First-principles data

According to GGA-PBE, the (100) surface plane of Ti2CSi in P21/m, no. 11 (9.3 Å film) has an average distance from each atom to its closest neighbor of 2.208 Å, a distance between the top and bottom atomic planes of the slab of 7.563 Å and a minimum atomic pair distance r_min of 2.067 Å.
At the GGA-PBE level, a tellurium-for-carbon substitution in Mo3C2P in R32, no. 155 (1 in 8) shows a lattice parameter a of 5.374 Å, a c of 9.096 Å, a mean dopant-site bond length (CN = 6) of 2.560 Å and a relative variation of the volume per atom of 6.612 %.
According to GGA-PBE, a chlorine-for-fluorine substitution in Mn2NF in R-3m, no. 166 (1 in 7) (remark: not the ground state) has a substitution energy of 1.26 eV.
According to GGA-PBE, the (010) surface plane of PtPdSi2 in Pmn21, no. 31 (5.6 Å film) has a surface formation energy of 1.56 J m⁻².